First-principles data

Task: estimate the DFT-r2SCAN result for TiSi2 (space group Fddd, #70) (C54 phase, b < a < c, uniaxial tension along [101], all other stress components relaxed).
Answer: lowest phonon frequency at 15% tensile strain (small-supercell wavevectors, translational modes excluded, negative if imaginary) 3.55 THz

Task: estimate the rev-vdW-DF2 result for Si2H6 adsorbed on Si-terminated TaSi2(10-12) (remark: this method missed its lab check; an adsorbate has partly split).
Answer: adsorption energy E_ads (negative = bound) -1.41 eV and ΔE_form (ref. SiH4(g) and H2(g)) -1.30 eV

Q: What does r2SCAN+rVV10 give for the reaction O-[C4H12NSi]* + HfI4 → O-HfI3* + [C4H12NSi]I at a full inhibitor layer of bis(dimethylamino)dimethylsilane (bound by SiMe2(NMe2)2 + H* → SiC4H12N* + C2H7N; 2.1 per nm²) on a-SiO2 (4.1 OH/nm²) (surface cell area 1.45 nm²) (remark: one patch of a glass that a learned potential made; the slab has a lower form)?
A: The d(Si–I) of the reacting pair at the TS is 2.65 Å, the d(Hf–O) of the reacting pair at the TS is 2.24 Å, the d(Si–O) of the reacting pair at the TS is 2.01 Å and the d(Hf–I) of the reacting pair at the TS is 3.08 Å.

Task: estimate the DFT (LDA) result for the 8-formula-unit perovskite SrTiO3 cell containing 1 W in place of Ti and 1 vacant Sr site (lowest arrangement found, stress-free, space group R3) (remark: not checked against measurements).
Answer: theoretical E_gap 1.70 eV

Q: What does ωB97X-D3(BJ) give for the transition state of the gas-phase reaction RuCp2 + SiH(NH2)3 → RuHCp + Si(NH2)3(cyclo[CHCHCHCHCH]) (singlet path; second reactant: a molecular model of a hydride on nitride; surface modeled: silicon nitride) (remark: another of the model's groups binds in the highest saddle, which may lie too low)?
A: The interatomic distance R(Ru-C) of the cleaving bond is 2.32 Å, the Mayer bond order of the breaking Ru–C bond is 0.34, the interatomic distance R(Si-H) of the cleaving bond is 1.73 Å, the Mayer bond order of the breaking Si–H bond is 0.47, the incipient Ru–H bond distance is 1.65 Å and the Mayer bond order of the developing ruthenium–hydrogen bond is 0.48.

Q: What does DFT-r2SCAN give for the point defect Se_O in monoclinic HfO2 (O site, CN = 4 (Hf), d_avg = 2.20 Å, M = 0 μB (q = +6), 1 μB (q = +5), metastable at q = +6) (remark: it has rearranged away from the named sites; one charge is never the lowest (negative U); an unsure charge correction; one charge would lose its carrier to a band)?
A: The ΔQ in the one-dimensional configuration coordinate diagram (+6/+5) is 8.69 amu^½ Å and the largest atomic displacement between the +6 and +5 charge states is 0.69 Å.

Q: What does DD-PBE0 on HSE06 geometries give for interstitial H next to interstitial H in β-Si3N4 (space group P63/m) (charge -1, spin 1/2, about Cs symmetry, nucleus: N with 3 Si at 1.70 to 1.74 Å, 1.74 Å from the atom with the most spin) (remark: this charge is never the stable one)?
A: The ¹⁴N isotropic hyperfine coupling constant is 64.0 MHz, the ¹⁴N dipolar HFCC A_dip (A∥ = A_iso + 2A_dip) is 3.08 MHz, the ¹⁴N nuclear quadrupole coupling constant is -1.86 MHz and the Voronoi spin population of the atom is 0.089 electrons.

Task: estimate the ωB97X-D3(BJ) result for the TS of the protolysis Rh(CH2CHCH2)3(g) + (CH3)2NNH2(g) → Rh(CH3N(CH3)NH)(CH2CHCH2)2(g) + CH3CHCH2(g) (on the singlet potential energy surface).
Answer: abs(ν_imag) 1344 cm-1 and Hirshfeld group charge Q of the atoms originating from the first reactant 0.03 e

Task: estimate the scalar-relativistic r2SCAN result for a free pair of neutral chlorine and thallium atoms (sign convention: + for a positive Tl end, state: lowest found).
Answer: dipole moment at R = 1.3 Å -1.49 D, dipole moment at R = 1.4 Å -1.71 D, dipole moment at R = 1.5 Å -1.70 D, dipole moment at R = 1.6 Å -1.47 D, dipole moment at R = 1.8 Å -0.54 D and dipole moment at R = 2 Å 0.77 D

Task: estimate the DFT-r2SCAN result for Cl at a vacancy trap on the Zr sublattice of ZrN (space group Fm-3m, #225) (Cl coordination: 6 N + 4 Zr) (remark: not checked against measurements; the small cell strains the interstitial, raising its energy).
Answer: vacancy trapping energy of interstitial chlorine neglecting zero-point energy (positive when trapping is favorable) 3.42 eV and interstitial Cl–vacancy binding energy including zero-point energy (positive = attractive) 3.44 eV

Task: estimate the ωB97M-V//r2SCAN+rVV10 result for HfCl4 adsorption on Si(100)-2×1 with a single F on each atom of every dimer (coverage 0.85 per nm², reacted: split into HfFCl3 (with F from the surface, on F) and Cl (on Si), 1 Hf-Cl bond opened) (remark: not checked against measurements; other products may be lower).
Answer: reactive adsorption energy from the gas (negative if exothermic) -0.95 eV

Task: estimate the DD-PBE0 on HSE06 geometries result for the F_i–F_i center in InGaZnO4 (space group P2/m, #10) (Ga and Zn ordered in rows, charge -1, spin 1/2, about Cs symmetry, nucleus: F with 1 Ga at 1.89 Å and 1 Zn at 1.99 Å, part of the defect, 2.61 Å from the atom with the most spin, mean of 2 alike) (remark: this charge is never the stable one).
Answer: Fermi contact hyperfine constant for ¹⁹F -10.1 MHz, anisotropic ¹⁹F hyperfine constant b (A∥ = a + 2b) 8.40 MHz and Voronoi spin population of the atom 0.002 electrons

Q: What does ωB97M-V//ωB97X-D3(BJ) give for the gas-phase dissociation Rh(allyl)⁺ → Rh + allyl⁺ (remark: not checked against measurements; a ground state's spin is unsure; an atom's spin-orbit lowering may be too small)?
A: The dissociation energy D_0 is 4.23 eV.

Q: What does DFT-r2SCAN give for Cu on Mg's site in MgO (space group Fm-3m) (in its lowest form at each charge) (remark: not checked against measurements)?
A: The Ω_rel at q = 0 is 0.4 Å³.

Q: What does DFT-HSE06 give for the point defect C_i in alpha-Al2O3 (space group R-3c, #167) (spin state with total moment 0 μB for defect charge +4 and 1 μB for defect charge +3, metastable form of the defect at charge +4) (remark: the same atoms are lower as another defect; an unsure charge correction; such barriers missed their lab check, and real ones can be far lower)?
A: The classical hole capture barrier at charge +3 from the configuration coordinate diagram is 0.00 eV and the activation barrier for capture of a hole at charge +3, Marcus model is 0.01 eV.

Task: estimate the RPBE result for hydrogen interstitial at the coincident-site interface joining RuAl(110) to the N-terminated TiN(111) face (1 solute per 1.64 nm², 13:21 surface unit cell match, twist angle 11.3°, TiN strain 1.7% and -1.2%) (remark: not checked against measurements; an idealized interface, with no sites tried inside the TiN).
Answer: segregation energy at the most stable site, relative to an interstitial site in bulk RuAl (negative = favourable) -0.24 eV

Task: estimate the rev-vdW-DF2 result for the elementary step Ta(CH3)2* + * → Ta(CH3)* + CH3* on Al-terminated Al3Ta(110) (remark: this method missed its lab check; the saddle has no imaginary mode on a rigid slab).
Answer: transition-state energy relative to the adsorbed reactant 0.84 eV

Task: estimate the scalar-relativistic r2SCAN result for a free pair of neutral nitrogen and lead atoms (lowest-lying state found, unrestricted orbitals).
Answer: net number of unpaired electrons at 0.2 Å 1, net number of unpaired electrons at 0.25 Å 1, net number of unpaired electrons at 0.3 Å 1, net number of unpaired electrons at 0.35 Å 1, net number of unpaired electrons at 0.4 Å 1 and net number of unpaired electrons at 0.45 Å 1

Q: What does collision theory for hard spheres 5 Å across give for the bimolecular gas-phase insertion step SiH2 + ZnCl2 → Zn(SiH2Cl)Cl (remark: not checked against measurements; no saddle was found, and the real rate may be far lower; may be far slower at low pressure)?
A: The base-10 logarithm of an upper limit to the limiting high-pressure rate constant k∞ in cm³ molecule⁻¹ s⁻¹ at 100 °C is -9.4, the base-10 logarithm of an upper limit to the limiting high-pressure rate constant k∞ in cm³ molecule⁻¹ s⁻¹ at 200 °C is -9.3, the base-10 logarithm of an upper limit to the limiting high-pressure rate constant k∞ in cm³ molecule⁻¹ s⁻¹ at 300 °C is -9.3 and the base-10 logarithm of an upper limit to the limiting high-pressure rate constant k∞ in cm³ molecule⁻¹ s⁻¹ at 400 °C is -9.2.

Task: estimate the rev-vdW-DF2 result for the CH(O)CH2CH2CHCHCH ring adsorbed on Ru(10-11).
Answer: shortest interfacial O–Ru bond, adsorbate O to surface Ru 2.08 Å, shortest interfacial C–Ru bond, adsorbate C to surface Ru 2.11 Å, shortest interfacial H–Ru bond, adsorbate H to surface Ru 2.00 Å, internal O-C bond length of the adsorbate 1.44 Å, maximum C-C bond length within the adsorbate 1.53 Å and internal C-H bond length of the adsorbate 1.14 Å

Task: estimate the ωB97M-V//ωB97X-D3(BJ) result for the gas-phase dissociative ionization e⁻ + TiCl3(OPh) → TiCl2(OPh) + Cl⁺ + 2 e⁻ (remark: not checked against measurements).
Answer: minimum energy thermochemically required for the reaction at 0 K 16.74 eV

Task: estimate the B2GP-PLYP-D3(BJ)//ωB97X-D3(BJ) result for the gas-phase ion-pair formation e⁻ + SeMe(iPr) → Se(iPr)⁻ + CH3⁺ + e⁻ (remark: not checked against measurements).
Answer: minimum energy thermochemically required for the reaction at 0 K 10.53 eV

Q: What does DFT-HSE06 give for H interstitial close to the Si(001)/Al2O3 interface (0.2 Å into the Si from interface 2, the lower (001) face of Si against Al2O3, bonded to 1 O at charge +1, bonded to 1 Si at charge -1) (remark: one site in one model)?
A: The spin-only total magnetic moment of the supercell, charge state +1 is 0.00 Bohr magnetons, the distance from the H atom to its nearest bonded neighbor, O, in the +1 charge state is 0.996 Å and the IAO-based partial atomic charge on H at total charge +1 is 0.41 e.

Q: What does optB86b-vdW give for 6L-MoS2 in the AbA-BcB-AbA-BcB-AbA-BcB configuration (sites labeled bottom to top, uppercase for anions and lowercase for cations) (remark: not checked against measurements)?
A: The unit-cell parameter frozen at the single-layer value is 3.161 Å, the layer-layer binding energy per vdW interface is 25.23 meV/Å^2, the electrostatic potential of the top vacuum region relative to the bottom one is -59.1 mV and the perpendicular 2D polarization P⊥ (positive from bottom to top) is -0.523 pC/m.